First-principles data

Crystal & Space group & System & Theory & Remark & Result \\
\hline
CC(O)CC(CF2)O on the Al-terminated (001) surface of θ-phase CuAl2 & - & - & rev-vdW-DF2 & this method missed its lab check; the surface itself rearranges & formation energy relative to CH4(g), H2O(g), HF(g) and H2(g) 7.55 eV \\
MgO(100) (clean surface) & - & surface O atom (bonded to 4 Mg, and to Si of the adsorbate; 0.5 Å above the adsorbate-free surface's top heavy atom) beside the adsorbed product of the step SiMe3(NMe2) → SiMe3* + NMe2*, at a coverage of 0.71/nm² & HSE06 ΔSCF on r²SCAN+rVV10 geometries & its lab check passed, but had no case like this; the product may have lower forms & O 1s BE (vs. E_vac of the adsorbate-free surface, one-point calibration to experiment) 535.43 eV; O 1s binding energy shift relative to the substrate peak 1.74 eV \\
TiF2* + H* → TiF* + HF* over the Al-terminated γ-TiAl (110) surface & - & - & rev-vdW-DF2 & this method puts whole depositions too far uphill & reaction energy for separately adsorbed reactants and products 2.61 eV \\
surface decomposition of CH2N* to HCN* + H* on the Al termination of RuAl(100) & - & - & optB88-vdW//rev-vdW-DF2 & not checked against measurements & reaction energy for separately adsorbed reactants and products 0.36 eV \\
single N-for-O substitution in an amorphous oxide with cation composition In:Ga:Zn = 3:2:1 & - & host O site (original neighbors: Ga 1.82 Å, Zn 1.88 Å, In 2.14 Å), Fermi level: CBM, references: 1/2 N2, 1/2 O2 & DD-PBE0 & a learned potential made the glass; not checked against measurements, and a related check on crystals missed; one site in one model & defect formation energy, q = +1 4.77 eV; defect formation energy, q = -1 4.10 eV \\
SiTi & Pnma & antisite–interstitial pair (Ti_Si + Si_i), lowest-energy configuration found & RPBE + dilute-defect thermodynamics with r²SCAN vibrations & not checked against measurements & log10 ceq (per lattice site) at 400 °C, stoichiometric composition -38.0; log10 of the equilibrium defect site fraction (per lattice site) at 400 °C, 0.2 at.% Si excess -47.6; log10 of the equilibrium defect site fraction (per lattice site) at 400 °C, 0.2 at.% Ti excess -28.3 \\
monoclinic (P21/c) Hf0.5Zr0.5O2 with La on 12.5% of the cation sites and F on 6.25% of the anion sites & - & stress-free, one quasi-random Hf14Zr14La4O60F4 cell & PBEsol & not checked against measurements & shortest lattice parameter of the pseudocubic cell 5.224 angstrom; intermediate edge length of the pseudocubic cell 5.229 angstrom; max(apc, bpc, cpc) 5.374 angstrom \\
CsCl-type BeNi & - & after r2SCAN structural relaxation & HSE06 + Boltzmann transport with a constant relaxation time & the same calculation in r2SCAN missed its lab check on Hall coefficients for a constant mean free path; the lattice has imaginary phonons at 295 K in one or more functionals; the mean Hall coefficient's sign depends on the scattering that is assumed & ordinary Hall coefficient R0 in the weak-field limit at 295 K (negative for electron-like carriers) 0.688 ×10⁻¹⁰ m³/C \\
a 3-atom Sb cluster on TiN(111), with a full layer of NH in the places of the next N & - & unreacted with the surface & PBEsol & the same calculation in r2SCAN+rVV10 missed its lab check; an idealized termination & energy of the heaped or upright form less the flat-lying form 0.22 eV \\
loss of H⁺ from the C3H8NO2S⁺ cation to give neutral C3H7NO2S in water & - & ligand, in any protonation state: L-cysteinate & LC-ωPBE-D3(BJ)/SMD//B3LYP-D4 with no outer waters and a literature proton hydration energy & the same calculation in ωB97M-V/SMD missed its lab check; the method's mean absolute error on like measurements is 3.8 log units & pKa value at 25 °C 2.3 \\
Al2LaZn2 & I4/mmm & after r2SCAN structural relaxation & PBEsol & - & (ρ₀λ)_a, constant mean free path 15.6 ×10⁻¹⁶ Ω m²; ρλ along the c axis at constant λ 23.5 ×10⁻¹⁶ Ω m²; ρλ product (constant mean free path, from the direction-averaged conductivity) 17.5 ×10⁻¹⁶ Ω m² \\
glassy In2O3 & - & O atom (bonded to 4 In; 2.92 Å from the defect) at an O vacancy (charge +2; the missing O was bonded to 4 In; nearest metals In at 2.3 Å, In at 2.5 Å, In at 2.5 Å, In at 2.6 Å and In at 3.1 Å) & r2SCAN & not checked against measurements; a learned potential made the glass; without the cell's charged background, about 0.2 eV higher per unit of positive charge; with the core hole its sign may differ & initial-state contribution to the O 1s binding energy shift from the average over O atoms in the defect-free film 0.50 eV; O 1s binding energy shift in the initial-state approximation, relative to the same atom without the defect 0.43 eV \\
aminated monoclinic HfO2(001), with 3.8 bridging NH2 and 3.8 bridging OH per nm² & - & N atom (in C6H18HfN3; bonded to 2 C and Hf; one of 2 alike) of the adsorbed product of the step N-H* + Hf(NMe2)4 → N-Hf(NMe2)3* + HNMe2, coverage 0.95 per nm² & r²SCAN on r²SCAN+rVV10 geometries & the surface is metastable, as it has a lower form; the product may have lower forms & atoms-in-molecules (AIM) charge on N in the ground state -1.27 e; final-state Bader charge of N, including the core-hole charge -1.20 e; core-hole-induced increase in the adsorbate's Bader electron count (overestimates CT) 0.17; initial-state N 1s CLS range over like atoms (max − min) 0.30 eV \\
gaseous LuH3 & - & name: lutetium trihydride & ωB97X-D3(BJ) & - & Hirshfeld partial charge on lutetium 0.78 e; partial charge per H atom (Hirshfeld) -0.26 e \\
gaseous MoCpH(CO)2 & - & name: dicarbonyl(cyclopentadienyl)hydridomolybdenum & r²SCAN-D4//ωB97X-D3(BJ) & not checked against measurements; a ground state's spin is unsure & vertical ionization energy 7.51 eV; adiabatic IP 7.28 eV; electron affinity at the fixed neutral geometry 1.47 eV; electron affinity E(optimized neutral) − E(optimized anion) 1.94 eV \\
H in place of one Rh atom 4.3 Å below the Rh(111) surface & - & H sits at the side of the vacancy, whose formation is included & BEEF-vdW on rescaled rev-vdW-DF2 geometries & the same calculation in rev-vdW-DF2 missed its lab check on pure metals & substitution energy (H taken from gaseous ½ H2, Rh returned to solid Rh) 1.98 eV \\
Si(100)-(2×1)-H phase with all dimers doubly occupied as H–Si–Si–H & - & band of the umbrella of CH3 bonded to C (mixed with the wag of CH2 bonded to C and N; one mode per cell) at the reacting site after the step Si-H* + Hf(NEtMe)4 → Si-NEtMe* + HfH(NEtMe)3, lateral cell size 1.2 nm² & r²SCAN+rVV10 & the product may have lower forms & harmonic frequency 1389 cm^-1 \\
scission of surface-bound CNC(CH3)NCO into surface-bound CH3C(N)NC and CO on Ir(111) & - & - & harmonic transition-state theory on RPBE//rev-vdW-DF2 & - & log10 of the rate constant of the forward reaction in s⁻¹ at 200 °C 7.9; log10 of the rate constant of the forward reaction in s⁻¹ at 300 °C 9.0; log10 of the rate constant of the forward reaction in s⁻¹ at 400 °C 9.8; log10 kb (s⁻¹ per site, unit coverages) at 300 °C 4.7 \\
Y-substituted GaN in the layered hexagonal phase, kept flat, with Y at 33.3% cation-site occupancy & - & zero stress, one Ga32Y16N48 special quasirandom structure (SQS) & r2SCAN & not checked against measurements & a-axis lattice constant 3.542 angstrom; c-axis length 4.843 angstrom \\
Mg and V co-doped wurtzite AlN (16.7% and 8.33% of cation sites, respectively) & - & zero pressure, one Al36Mg8V4N48 SQS, single-domain state & r2SCAN & not checked against measurements & second-order elastic constant C11 343 GPa; second-order elastic constant C12 131 GPa; second-order elastic constant C13 108 GPa; second-order elastic constant C33 299 GPa; second-order elastic constant C44 104 GPa \\
amorphous multicomponent oxide with In, Ga and Zn cations in a mole ratio of 10:1:1 & - & In atom (bonded to 5 O; to 6 O without the defect; 2.61 Å from the defect) at interstitial H (charge +1; as a hydroxyl; nearest metals In at 2.5 Å, In at 2.6 Å, In at 2.6 Å, In at 2.9 Å and In at 3.1 Å) & r2SCAN & such values missed their lab check, which had only other elements; a learned potential made the glass & ¹¹⁵In quadrupolar coupling constant C_Q 149 MHz; ηQ 0.87 \\
isolated Rh⁰–Ba⁰ atom pair & - & lowest state found, head-on (180° c.m. scattering), c.m. energies & scalar-relativistic CCSD(T) & not checked against measurements; less sure, as one determinant describes the pair poorly & minimum internuclear distance at a collision energy of 1 eV 1.817 angstrom; minimum internuclear distance at a collision energy of 1000 eV 0.722 angstrom \\
clean GaAs(001)-β2(2×4) & - & reaction Ga(CH3)3(g) → Ga(CH3)2* + CH3* (dissociative adsorption; Ga(CH3)2 goes to the As atom and CH3 to the Ga atom) at a threefold atom at the trench's edge and the dimer atom that it bears (bare Ga and bare As), 2.55 nm² cell & r²SCAN+rVV10 & - & change in the pre-reaction adsorption energy on including ZPE 0.04 eV; ΔZPE of reaction (separated reactants → product) 0.07 eV \\
amorphous multicomponent oxide with In, Ga and Zn cations in a mole ratio of 1:2:1 & - & O atom (neighbours Ga at 1.84 Å (which has 4 O), Ga at 1.89 Å (4 O), In at 2.17 Å (5 O); 2.66 Å from the defect) at an O vacancy (charge 0; the missing O was bonded to 3 Ga; nearest metals Ga at 1.6 Å, Ga at 1.6 Å, Ga at 2.4 Å, Ga at 3.2 Å and Zn at 3.4 Å) & r²SCAN ΔSCF & not checked against measurements; a learned potential made the glass & XPS chemical shift ΔEb of the O 1s level relative to its mean in the defect-free film 0.63 eV \\